ordered Sn0.5Ge0.5O2 [Cmmm]; r2SCAN+rVV10; formation energy: -1.89 eV/atom
LiCrB2O4F2 [C2/c]; r2SCAN+U; formation energy: -2.70 eV/atom
CaScTe2 [P6_3/mmc]; r2SCAN+rVV10; formation energy: -1.51 eV/atom
B3Ni5 [I4/mcm]; r2SCAN; formation energy: -0.25 eV/atom
CoCs4F12MnPb2 [C2]; r2SCAN; formation energy: -2.72 eV/atom
In2SbSe5 [C2/m], non-spin-polarized; r2SCAN+rVV10; formation energy: -0.49 eV/atom
Al2Mg2O5 [P-1]; r2SCAN; formation energy: -3.14 eV/atom
ScTa3N6 [Ibca]; r2SCAN; formation energy: -1.44 eV/atom
Ag3ScTe5Zr [C2/m]; r2SCAN+rVV10; formation energy: -0.62 eV/atom
Ag2AlBO4 [P2_1/c]; r2SCAN; formation energy: -1.87 eV/atom
TeO [P1]; r2SCAN+rVV10; formation energy: -0.81 eV/atom
Li6O4 [C2/m]; r2SCAN; formation energy: -1.78 eV/atom